Simulation summary

Formula, Space group, Theory, Result
Ag2TcCl6, R-3, r2SCAN+rVV10, nearest neighbours (Tc–Cl) 2.36 Å; nearest neighbours (Ag–Cl) 2.56 Å
trigonal Mn₄Ta₂O₉, No. 165, r2SCAN+U, nearest neighbours (Ta–O) 1.90 Å; nearest neighbours (Mn–O) 2.09 Å
CrO2F2, P21/c, r2SCAN+rVV10, nearest neighbours (Cr–O) 1.55 Å; nearest neighbours (Cr–F) 1.77 Å
stannite-type copper cadmium tin selenide, -, r2SCAN meta-GGA, nearest neighbours (Cu–Se) 2.42 Å; nearest neighbours (Sn–Se) 2.58 Å; nearest neighbours (Cd–Se) 2.66 Å
rhombohedral Gd₆WO₁₂, No. 148, r2SCAN meta-GGA, nearest neighbours (W–O) 1.94 Å; nearest neighbours (Gd–O) 2.22 Å
monoclinic Sr₃CuRhO₆, No. 15, r2SCAN meta-GGA, nearest neighbours (Cu–O) 1.97 Å; nearest neighbours (Rh–O) 1.99 Å; nearest neighbours (Sr–O) 2.48 Å
orthorhombic SrGeOSe₂, No. 19, r2SCAN meta-GGA, nearest neighbours (Ge–O) 1.80 Å; nearest neighbours (Ge–Se) 2.30 Å; nearest neighbours (Sr–O) 2.49 Å
orthorhombic AgGaSeS, No. 24, r2SCAN meta-GGA, nearest neighbours (Ga–S) 2.30 Å; nearest neighbours (Ga–Se) 2.41 Å; nearest neighbours (Ag–S) 2.55 Å
orthorhombic Co₂Se₂BrCl, No. 25, r2SCAN+rVV10, nearest neighbours (Co–Cl) 2.29 Å; nearest neighbours (Co–Se) 2.33 Å; nearest neighbours (Co–Br) 2.39 Å
EuYbH2I2, P4mm, r2SCAN+rVV10, nearest neighbours (Yb–H) 2.34 Å; nearest neighbours (Eu–H) 2.41 Å; nearest neighbours (Yb–I) 3.24 Å; nearest neighbours (Eu–I) 3.28 Å
CaMo2O4, Fd-3m, r2SCAN+U, nearest neighbours (Mo–O) 2.15 Å; nearest neighbours (Ca–O) 2.23 Å
rhombohedral tetratin triphosphide, No. 166, r2SCAN meta-GGA, nearest neighbours (Sn–P) 2.67 Å